Simulation summary

crystal; space group; case; functional; remark; result
trigonal TlPt2S3; #164; electrons in the conduction band; HSE06 + spin-orbit coupling; -; "Seebeck coefficient at 300 K (doping 1e+18 per cm³) -592 μV/K; Seebeck coefficient at 300 K (doping 1e+19 per cm³) -395 μV/K; Seebeck coefficient at 300 K (doping 1e+20 per cm³) -205 μV/K; Seebeck coefficient at 300 K (doping 1e+21 per cm³) -62 μV/K"
orthorhombic Ca2Cu2Ga; #71; -; r²SCAN; -; resistivity at 300 K 19.0 μΩ cm
orthorhombic Zn3CrN4; #31; -; r²SCAN; -; formation energy -0.27 eV per atom
tetragonal Ga4GeSb2Se; #121; -; r2SCAN + spin-orbit coupling; The undoped crystal's own electrons and holes change the coefficient by 10 μV/K or more up to 10¹⁹ per cm³ at 600 K and up to 10¹⁹ at 900 K, and the second set's often at heavier doping and lower temperature too. Those values, of which some even have their sign reversed, hang on the gap, and on giving electrons and holes the same relaxation time. r2SCAN usually makes a gap too narrow. HSE06 gives these bands a gap of 0.58 eV; "undoped Seebeck coefficient (300 K) -294 μV/K; undoped Seebeck coefficient (600 K) -171 μV/K; undoped Seebeck coefficient (900 K) -124 μV/K"
monoclinic Na2TiOS2; #14; free holes; HSE06 + spin-orbit coupling; -; "Seebeck coefficient at 900 K (doping 1e+18 per cm³) 819 μV/K; Seebeck coefficient at 900 K (doping 1e+19 per cm³) 621 μV/K; Seebeck coefficient at 900 K (doping 1e+20 per cm³) 423 μV/K; Seebeck coefficient at 900 K (doping 1e+21 per cm³) 227 μV/K"
gamma-PbGe4O9; -; -; r²SCAN; without LO-TO splitting; highest zone-center phonon frequency 918 cm⁻¹
tetragonal Ag2CuVTe4; #111; -; r²SCAN; -; "refractive indices for light polarised (across c) 2.946; refractive indices for light polarised (along c) 3.137"
Ti3SnO8; Immm; O 1s core level; HSE; -; binding energy from the valence band top 526.73 eV